First-principles data

## monoclinic As2SeS2 (Cm)
HSE06+D3(BJ) results
remark: doubtful: it includes the strain energy of another functional's geometry
energy of mixing from As2Se3 and As2S3 in the C2/m structure: 9.792 meV/atom